Calculated properties

We ran PET-OMat-S (machine-learned potential) on BaMgAsH (P4/nmm, No. 129) and found that its E_form is -0.81 eV/atom. When NaPdO6I (P312, No. 149) is calculated with DFT-PBEsol, the E_form is -0.74 eV/atom. When Co5PdNi6 (Cmmm, No. 65) is calculated with DFT-r2SCAN, the E_form is 0.00 eV/atom. We ran PET-MAD-S 1.6 (machine-learned potential) on Al2Te2Se (I41md) and found that its E_form is -0.66 eV/atom. We ran PET-OMAD-S (machine-learned potential) on anti-B-sesquioxide-type Mg3N2 (C2/m) and found that its E_form is -0.76 eV/atom. Experimentally, Mg3N2 (Ia-3) has a formation enthalpy of -115.2 kcal/mol (298 K). We ran OFR2 on CoPdPt2Se6 (R-3, No. 148) and found that its E_form is -0.34 eV/atom. We ran DFT-HSE06 on Ba2SrZn2Ga2 (R-3m, No. 166) (remark: doubtful: it includes the strain energy of another functional's geometry) and found that its E_form is -0.32 eV/atom. When Ca3Pd2As4 (C2/m, No. 12) is calculated with MACE-MPA-0 (machine-learned potential), the E_form is -0.89 eV/atom. When Ni5AsTe2 (I4/mmm, No. 139) is calculated with rVV10, the E_form is -0.12 eV/atom. When KLiCdO2 (C2/m, No. 12) is calculated with vdW-DF-C09, the E_form is -1.57 eV/atom. We ran DFT-PBEsol on Au2Cu4MgZn (C222) and found that its E_form is -0.16 eV/atom. We ran DFT-PBEsol on SnZrPtSTe4Se (Cm, No. 8) and found that its E_form is -0.53 eV/atom. When CsTl2NbSe4 (I-42m, No. 121) is calculated with DFT-HSE06, the E_form is -0.88 eV/atom. We ran DFT-PBEsol on ordered AgAlSe1.5S0.5 (C2, No. 5) and found that its E_form is -0.61 eV/atom. We ran PET-MAD-S 1.6 (machine-learned potential) on Ga5NP4 (Imm2) and found that its E_form is -0.44 eV/atom. We ran DFT (LDA) on TiV3 (Cmcm, No. 63) (remark: doubtful: it includes the strain energy of another functional's geometry) and found that its E_form is 0.08 eV/atom. When Nb2WCN2 (P-6m2) is calculated with OFR2 (remark: doubtful: it includes the strain energy of another functional's geometry), the E_form is -0.81 eV/atom. We ran MACE-MPA-0 (machine-learned potential) on Mg3ZrCu4 (R-3m, No. 166) and found that its E_form is -0.10 eV/atom. When NbW3Mo2 (P4/mmm, No. 123) is calculated with SG4 (remark: doubtful: it includes the strain energy of another functional's geometry), the E_form is -0.06 eV/atom. We ran DFT-PBEsol on Ni4Au2Ag3 (C2/m) and found that its E_form is 0.17 eV/atom. We ran SCAN+rVV10 on Y8PtP3Te4 (R-3m, No. 166) (remark: doubtful: it includes the strain energy of another functional's geometry) and found that its E_form is -1.68 eV/atom. When Ba4Sr2N3H3 (C2/m, No. 12) is calculated with WC (remark: doubtful: it includes the strain energy of another functional's geometry), the E_form is -0.63 eV/atom. When MgCu2Se2 (R-3m) is calculated with MACE-MPA-0 (machine-learned potential), the E_form is -0.52 eV/atom. We ran r²SCAN+D3(BJ) on ordered In0.8Ga0.2P0.2Sb0.8 (Cm, No. 8) and found that its E_form is -0.22 eV/atom. When Ir2Cu2S5O (P1, No. 1) is calculated with DFT-r2SCAN, the E_form is -0.37 eV/atom. When Hf2TiIr2PdZnIn2 (Amm2, No. 38) is calculated with PET-MAD-S 1.6 (machine-learned potential), the E_form is -0.67 eV/atom. When ordered In0.25Al0.25Ga0.5P0.75Sb0.25 (Pm, No. 6) is calculated with MACE-MPA-0+D3(BJ) (machine-learned potential), the E_form is -0.25 eV/atom. When Ti2Mo3Si4 (P21/c) is calculated with PET-OMAD-S (machine-learned potential), the E_form is -0.64 eV/atom. When MnPt3Cu (Cmcm, No. 63) is calculated with r²SCAN+rVV10 (remark: not the ground state; doubtful: it includes the strain energy of another functional's geometry), the E_form is -0.39 eV/atom. We ran DFT-PBEsol on Li4V4Os4SnPb3 (P-43m) and found that its E_form is 0.10 eV/atom. We ran DFT-r2SCAN on ordered In0.75Al0.25P (R-3m, No. 166) and found that its E_form is -0.15 eV/atom. When ordered Hf0.5Zr0.5SSe (P2_1/m, No. 11) is calculated with DFT (LDA) (remark: doubtful: it includes the strain energy of another functional's geometry), the E_form is -1.50 eV/atom.